Calculated properties

| Compound | Space group | System | Functional | Remark | Result |
|---|---|---|---|---|---|
| atomic H adsorbed on Ru(10-15) precovered with 5.9 C2H5 per nm² | - | 1.35 nm² cell | RPBE//rev-vdW-DF2 | the same calculation in rev-vdW-DF2 missed its lab check on clean surfaces; the layer rearranges into a lower form than its reference; the search may have missed a lower arrangement of the layer | E_form (ref. H2(g)) -0.43 eV; weakening of adsorption relative to the clean surface (positive if weaker) 0.10 eV |
| 4H-SiC | P63mc | B on C's site, on the 2a site with 4 Si neighbours at a mean 1.89 Å | DD-RSH-CAM | a charge may not be stable; this method missed its lab check on levels | zero-phonon line for electron capture in charge state 0 2.58 eV; reorganization energy for electron capture by the q = 0 defect 0.41 eV; mean phonon energy of the q → q − 1 electron-capture transition with q = 0 87 meV; lower limit of the Huang-Rhys parameter for electron capture at q = 0 4.7; classical barrier for nonradiative electron capture in the 0 charge state 2.87 eV; emission maximum assuming radiative electron capture by a center of charge 0 2.17 eV |
| PO* → O* + P* on Si-terminated NbSi2(10-12) | - | - | RPBE//rev-vdW-DF2 | not checked against measurements; the surface itself rearranges | ΔE of reaction with adsorbates at infinite separation -1.55 eV |
| gold | Fm-3m | freestanding 0.73-nm-thick (110)-oriented thin film, 5 monolayers | RPBE on rescaled r²SCAN geometries | not checked against measurements | energy per atom relative to the bulk crystal at 0 K 0.211 eV atom⁻¹; (E − E_bulk)/A at 0 K (A the nominal surface area) 0.68 J/m² |
| amorphous HfO2 with 6.7 F/nm² | - | reaction Hf* + 4 F* + 2 CO(g) → Hf vacancy + HfF4(CO)2(g) at a top Hf atom (originally bonded to 5 F and 1 O), 1.19 nm² surface cell | HSE06-D3(BJ)//r²SCAN+rVV10 | not checked against measurements; one patch of a glass that a learned potential made; the surface is metastable, as it has a lower form | overall ΔE per removed atom 3.43 eV |
| TaBr3 adsorbed on the nitrogen-terminated (10-11) face of epsilon-phase TaN | - | - | r²SCAN+rVV10//rev-vdW-DF2 | the same calculation in rev-vdW-DF2 missed its lab check | adsorption energy (negative values indicate binding) -6.17 eV; ΔEf (vs. Ta(s), HBr(g), H2(g)) -6.35 eV |
| L12 lanthanum tristannide | Pm-3m | (110) single crystal, in-plane transport perpendicular to [001], fully diffuse surface scattering (p = 0) | r²SCAN + a Boltzmann size-effect model | not checked against measurements; its bulk resistivity comes from a calculation that missed its lab check; the lattice has imaginary phonons at 295 K in one or more functionals | thin-film resistivity at 295 K and 5 nm thickness 34.8 micro-ohm cm; thin-film resistivity at 295 K and 10 nm thickness 30.7 micro-ohm cm; thin-film resistivity at 295 K and 20 nm thickness 28.7 micro-ohm cm |
| clean GaAs(001)-c(4×4)α surface | - | neutral C atom on As's site, 1.28 nm² surface cell | r²SCAN+rVV10 | this method missed its lab check; may include the trapping of the dopant's carrier | segregation energy from the eighth atomic layer to the top atomic layer (negative if favourable) 0.28 eV; segregation energy from the eighth atomic layer to the second atomic layer (a fourfold site) (negative if favourable) -0.38 eV; segregation energy from the eighth atomic layer to the second atomic layer (a fourfold site next to two anions) (negative if favourable) 0.26 eV; segregation energy from the eighth atomic layer to the second atomic layer (a threefold site) (negative if favourable) 0.36 eV; segregation energy from the eighth atomic layer to the second atomic layer (a threefold site next to one anion) (negative if favourable) 0.12 eV; segregation energy from the eighth atomic layer to the fourth atomic layer (negative if favourable) -0.32 eV |